First-principles data

dissociative electron attachment to gas-phase ZnBr2 yielding Br⁻ and ZnBr | B2GP-PLYP-D3(BJ)//ωB97X-D3(BJ) (remark: not checked against measurements) | thermochemical threshold energy at 0 K: 0.54 eV
gas-phase dissociative ionization e⁻ + CMe4 → CH2tBu⁺ (rearranged) + H + 2 e⁻, parent molecule: neopentane | ωB97M-V//ωB97X-D3(BJ) | thermochemical threshold energy at 0 K: 10.71 eV
Cl⁺ fragment ion production via e⁻ + MnCl3 → MnCl2 + Cl⁺ + 2e⁻ in the gas phase | r2SCAN-D4//ωB97X-D3(BJ) (remark: not checked against measurements) | thermochemical threshold energy at 0 K: 15.26 eV
gas-phase dissociative ionization e⁻ + InH2Ph → InH2 + Ph⁺ + 2 e⁻ | r2SCAN-D4//ωB97X-D3(BJ) (remark: not checked against measurements) | thermochemical threshold energy at 0 K: 11.13 eV
gas-phase ion-pair formation e⁻ + isoprene → CH3C(CH2)CCH2⁺ + H⁻ + e⁻, parent molecule: 2-methyl-1,3-butadiene | CCSD(T)//ωB97X-D3(BJ) (remark: not checked against measurements) | thermochemical threshold energy at 0 K: 10.95 eV
gas-phase dissociative attachment of an electron to [ZnCl2]2 (ionic fragment: ZnCl2⁻, neutral fragment: ZnCl2) | B2GP-PLYP-D3(BJ)//ωB97X-D3(BJ) (remark: not checked against measurements) | thermochemical threshold energy at 0 K: -0.15 eV
the gas-phase dissociative ionization e⁻ + AsOCl → AsCl + O⁺ + 2 e⁻ | PBE0-D3(BJ)//ωB97X-D3(BJ) (remark: not checked against measurements) | thermochemical threshold energy at 0 K: 18.81 eV
the gas-phase dissociative electron attachment e⁻ + MoF3(NH2) → MoF2(NH2)⁻ + F | B2GP-PLYP-D3(BJ)//ωB97X-D3(BJ) (remark: not checked against measurements; a ground state's spin is unsure; spin-contaminated) | thermochemical threshold energy at 0 K: 3.83 eV
the gas-phase dissociative ionization e⁻ + WO2H → WO2 + H⁺ + 2 e⁻ | B2GP-PLYP-D3(BJ)//ωB97X-D3(BJ) (remark: not checked against measurements) | thermochemical threshold energy at 0 K: 16.86 eV
gas-phase dissociative ionization e⁻ + AlH2Et → AlH2 + C2H5⁺ + 2 e⁻ | ωB97M-V//ωB97X-D3(BJ) (remark: not checked against measurements) | thermochemical threshold energy at 0 K: 11.32 eV
gas-phase electron-impact dissociative ionization e + Rh(NH2)2 → Rh(NH2)⁺ + NH2 + 2e | ωB97M-V//ωB97X-D3(BJ) (remark: not checked against measurements) | thermochemical threshold energy at 0 K: 10.28 eV
gas-phase dissociative electron attachment e⁻ + AlMe3(NMe3) → AlMe2(NMe3)⁻ + CH3 | PBE0-D3(BJ)//ωB97X-D3(BJ) (remark: not checked against measurements) | thermochemical threshold energy at 0 K: 3.48 eV